We ran r²SCAN on the recoil ejection of S from the surface of reconstructed bare monoclinic HfO₂(001), then sulfur-substituted (S for O, 2.8 per 100 Å²) (primary knock-on atom S in the topmost position, 2 S–Hf bonds to the slab, directed along the normal toward vacuum, 1.06 nm² cell, 0 K) and found that its mean length of its S-Hf bonds to the surface (before the kick) is 2.49 Å, its Bader charge of the kicked S (before the kick) is -1.15 e and its mean Bader charge of the Hf bonded to it (before the kick) is 2.49 e.